polar o-HfO2 with 6.25% of the cations replaced by Sn ((001) film, -2% biaxial strain, Hf30Sn2O64 SQS cell, homogeneous polarization switching via the tetragonal phase) was studied in PBEsol (remark: not checked against measurements), where its barrier height for polarization switching equals 79.3 meV per formula unit, its ΔE(reversed − initial), same dopant site occupancy equals 0.6 meV per formula unit and its Psp (half the switching charge along c) equals 59.3 μC/cm².
Within DD-r2SCAN, substitutional C on the O site complexed with the Cu interstitial (C_O–Cu_i) in α-quartz silicon dioxide [P3221] (M_tot = 1 μ_B at q = 0, M_tot = 0 μ_B at q = -1, metastable state at q = 0) (remark: such values missed their lab check) is found to have a vertical optical emission energy, conduction band to defect, charge 0 before capture of 3.01 eV, an E_abs for electron photoemission to the conduction band from q = -1 (vertical) of 5.79 eV, an Eem^vert (h⁺ capture, initial q = -1) of 4.79 eV and a vertical optical transition energy for hole ionization at q = 0 of 7.57 eV.
the aqueous cleavage of the Si-O bond of Si(OH)3-OAl(OH)3⁻ (a cluster model of a silicate of Al) by HF with H3O⁺ (1 M pre-complexed etchant, +3 explicit H2O, associative route) was studied in r2SCAN-D4/SMD//B3LYP-D4 (remark: this method missed its lab check; includes the metal's uptake of water; the metal may hold too few waters; forms with a further bridge, which can be much lower, were left out), where its Gibbs free energy of the fourth intermediate (adduct) relative to the separated reactants at 25 °C equals -23.0 kJ/mol and its Gibbs energy ΔG of the post-reactive complex relative to the reactants at infinite separation (25 °C) equals -40.3 kJ/mol.
Within r2SCAN on r2SCAN+rVV10 geometries, the reaction Ti-O + NH3 → Ti-NH2 + H-O of one molecule with one Ti-O bond in vitreous TiSi2O6 (attack at Ti 6-fold coordinated by O, leaving O 3-fold coordinated by Ti at 92° and 98° to the reacting bond, one 2.18 Å bond chosen for low product energy) (remark: not checked against measurements; a learned potential made the glass; other bonds change too; the search is unsure in glasses with a metal) is found to have an energy of the pre-reaction complex relative to the gas-phase molecule and the bare glass of -0.75 eV.
Within DD-r2SCAN + one-dimensional multiphonon theory with HSE06 coupling, substitutional Fe on the Ga site complexed with substitutional In on the Ga site (Fe_Ga–In_Ga) in gallium(III) nitride (GaN) (M_tot = 5 μ_B at q = 0, M_tot = 4 μ_B at q = -1, metastable state at q = -1) (remark: such values missed their lab check badly, and real capture can be far faster) is found to have a direct nonradiative multiphonon electron capture cross section at T = 300 K, initial charge state 0 of 3e-17 cm².
Within r2SCAN+rVV10 on r2SCAN geometries, Sr_i in amorphous HfO2 (εF = Eg/2, referenced to the VBM) (remark: not checked against measurements; a learned potential made the glass) is found to have a most stable charge state of 2 e.
SiH3(NMe2) adsorbed on Cu(100), with half a layer of Cl in fourfold hollows (c(2×2)) (associative (non-dissociative) adsorption at 0.99 nm⁻²) was studied in rev-vdW-DF2 (remark: not checked against measurements), where its adsorption energy E_ads (negative = exothermic) equals -0.36 eV.
A freestanding (0001) thin film (t = 1.28 nm) of hexagonal tungsten monocarbide (WC) [P-6m2] (9 atomic layers, W-terminated on both sides, ordered Cl adlayer of 6.8 atoms/nm² on the top surface) was studied in PBEsol on rescaled r2SCAN geometries, where its density of states at the Fermi energy per conductor atom equals 0.248 states/(eV atom).
W on Al's site in wurtzite AlN [P63mc] (charge +1, spin 1, about C3v symmetry) was studied in r2SCAN on HSE06 geometries, where its N↑ − N↓ summed over all Al atoms equals 0.16 electrons, its N↑ − N↓ summed over all N atoms equals 0.42 electrons and its N↑ − N↓ summed over all W atoms equals 1.42 electrons.
Substitutional Cl on the O site complexed with substitutional N on the O site (Cl_O–N_O) in baddeleyite (zirconium oxide) (charge -1, spin 1/2, on the O site with 4 Zr at a mean 2.21 Å and the O site with 3 Zr at a mean 2.09 Å, about C1 symmetry, nucleus: Zr with 7 O at 2.04 to 2.31 Å, 3.27 Å from the atom with the most spin) was studied in r2SCAN on HSE06 geometries (remark: hardly checked against measurements for such a metal; the orbital term is left out, and may be large; the isotropic part lacks core polarization; in a test radical the isotropic part was over 25% off the all-electron value), where its ⁹¹Zr dipolar hyperfine term T (A∥ = a_iso + 2T) equals -0.68 MHz.
The He interstitial (He_i) in tetragonal tungsten silicide (WSi2) [I4/mmm] (lowest-energy site, He coordinated by 4 Si) was studied in r2SCAN, where its Bader charge on He equals -0.28 e and its helium atomic volume V from Bader partitioning equals 3.4 Å3.
Within DD-RSH-CAM, substitutional Pb on the Ga site (Pb_Ga) in cubic ordered Ga0.875Al0.125As [F-43m] (ordered compound, not a random alloy, Wyckoff site 4a, 4 × As at d_avg = 2.46 Å) (remark: a charge may not be stable; this method missed its lab check on levels) is found to have an emission FWHM at 300 K for hole capture in charge state 0 of 0.21 eV.
Within transition-state theory with Eckart tunneling on r2SCAN-D4//ωB97X-D3(BJ), the gas-phase insertion CuI + SiCl2 → Cu(SiCl2I) (remark: the same calculation in ωB97M-V missed its lab check on rates; in ωB97M-V at 300 °C it's limited by collisions, so only an upper bound; overstated, as the saddle lies below the reactants; may be far slower at low pressure) is found to have a log10(k∞/cm³ molecule⁻¹ s⁻¹) at 100 °C of -9.6, a log10(k∞/cm³ molecule⁻¹ s⁻¹) at 200 °C of -9.5, a log10(k∞/cm³ molecule⁻¹ s⁻¹) at 300 °C of -9.5 and a log10(k∞/cm³ molecule⁻¹ s⁻¹) at 400 °C of -9.4.
Within DD-r2SCAN, substitutional Zr on the Hf site complexed with the Cu interstitial (Zr_Hf–Cu_i) in m-hafnium dioxide (lowest formation energy configuration for each q) (remark: not checked against measurements) is found to have a relaxation volume in charge state +2 with the Fermi level at the valence band maximum of 6.9 Å3 and an Ω_rel for q = +2 with EF at the conduction-band minimum of 9.4 Å3.
The reaction N-H* + TiCp(NMe2)3 → N-Ti(C5H5)(NMe2)2* + HNMe2 (first ligand exchange) on β-Si3N4(0001) with 6.0 NH2 and 6.0 NH per nm² (1.50 nm² cell) was studied in HSE06-D3(BJ)//r2SCAN+rVV10 (remark: r2SCAN+rVV10 missed its lab check on barriers), where its transition-state energy above the adsorbed reactants equals 1.56 eV, its ETS relative to the separated reactants equals 0.69 eV and its reverse barrier from the adsorbed products equals 0.07 eV.
Within r2SCAN, substitutional N on the O site (N_O) in ordered Hf0.5Zr0.5O2 [Pc] (at an O site coordinated by 2 Hf and 1 Zr (mean distance 2.11 Å), magnetic moment 1 μB in charge state +2 and 0 μB in charge state +1, metastable configuration in charge state +2) (remark: the host also self-traps holes; such barriers missed their lab check, and real ones can be far lower) is found to have a ΔEb for hole capture, q = +1 (classical, from potential energy curves along the configuration coordinate) of 0.02 eV and a Marcus barrier height for hole trapping at the defect with charge +1 of 0.03 eV.
Within rev-vdW-DF2, NH3/Ir(111) precovered with hfac at a density of 1.9 nm⁻² (1.61 nm² cell, hfac: hexafluoroacetylacetonate) (remark: this method missed its lab check on clean surfaces) is found to have an E_ads (negative if bound) of -1.49 eV.
Within rev-vdW-DF2, AlCl/Ni2Al3(10-11) adlayer system with Al termination (1.21 nm² surface supercell) is found to have a surface work function at 9.9 adsorbates/nm² of 4.92 eV and an average net Bader charge on each adsorbate at 9.9 nm^-2 of -0.15 e.
Within binary-encounter-Bethe (BEB) theory on G0W0 levels//ωB97X-D3(BJ), gaseous CoBr3 (name: cobalt tribromide) (remark: not checked against measurements) is found to have a k_ion (Maxwellian electrons, kBT = 2 eV) of 4.2e-16 m³/s, a k_ion (Maxwellian electrons, kBT = 3 eV) of 3.7e-15 m³/s, a k_ion (Maxwellian electrons, kBT = 5 eV) of 2.4e-14 m³/s and a k_ion (Maxwellian electrons, kBT = 10 eV) of 1.2e-13 m³/s.
Within rev-vdW-DF2, atomic O on the Al-terminated NiAl(100) surface (1.5 O atoms/nm², most stable site) (remark: this method missed its lab check on pure metals; the clean slab may be magnetic) is found to have an oxygen chemisorption energy (gas reference: H2O minus H2, exothermic negative) of -1.90 eV.
Within r2SCAN, N_Si–H complex near the SiO2/Si(001) interface (model 3) (3.9 Å on the silicon side of interface no. 1) (remark: one site in one model; this method missed its lab check) is found to have a d(Si-H), q = 0 of 1.484 Å, an ωe of the Si-H stretch, charge state 0 of 2215 cm^-1, an anharmonic Si-H stretch wavenumber, charge state 0 of 2143 cm^-1, a harmonic Si-D stretch wavenumber at charge state 0 of 1593 cm^-1 and an anharmonic Si-D stretching frequency, charge state 0 of 1556 cm^-1.
Within optB88-vdW//rev-vdW-DF2, the reaction CoCp(CO)2(g) + 1/2 CH3CH(CH3)OH(g) → Co(s) + CpH(g) + 1/2 CH3C(CH3)O(g) + 2 CO(g) (remark: this method missed its lab check, putting depositions too far uphill) is found to have an E_elec(products) − E_elec(reactants) of 2.02 eV, a ΔG at 200 °C with each gas at 1 bar of 0.39 eV, a ΔG at 300 °C with each gas at 1 bar of 0.09 eV and a ΔG at 400 °C with each gas at 1 bar of -0.21 eV.
The reaction O-H* + WF6 → O-WF5* + HF (first ligand exchange) on 4H-SiC(0001) with every top Si atom capped by one OH (surface cell area 0.98 nm²) was studied in RPBE//r2SCAN+rVV10 (remark: not checked against measurements; on the hexagonally stacked one of this polytype's two terraces; that state lies past the path's highest saddle), where its E_ads before reaction (negative = bound) equals 1.40 eV.
a complex of one oxygen vacancy and 2 hydrogen atoms near the interface of amorphous Al2O3 with the β-Ga2O3(-201) substrate (d_int = 0.7 Å (in a-Al2O3, from interface #2)) was studied in HSE06 (remark: one site in one model; the passivant doesn't stay bonded at the defect; its depth differs with its charge), where its net magnetic moment (spin only) in charge state +4 equals 0.00 μB.